First-principles data

Within r2SCAN meta-GGA, Ti3Ge (space group No. 59) is found to have a 3d-projected electron count per Ti site in the occupied bands of 3.0, an occupied Ti 3d band centre relative to EF of -1.46 eV, a 4s-projected electron count per Ge site in the occupied bands of 1.4, an occupied Ge 4s band centre relative to EF of -9.43 eV, a 4p-projected electron count per Ge site in the occupied bands of 3.3 and an occupied Ge 4p band centre relative to EF of -3.45 eV.
Within r2SCAN meta-GGA, CaIrCuSi2 (space group I-4m2) (remark: metallic, and in good metals electrons carry most of the heat) is found to have a Wiedemann–Franz electronic thermal conductivity at room temperature of 53 W/(m K), a K/μ of 2.13, a longitudinal sound velocity of 5.34 km s⁻¹, a transverse acoustic velocity of 2.87 km s⁻¹, an average sound speed v_avg of 3.20 km s⁻¹, a TD of 375 K and a glass limit of κ_lat of 0.95 W/(m K).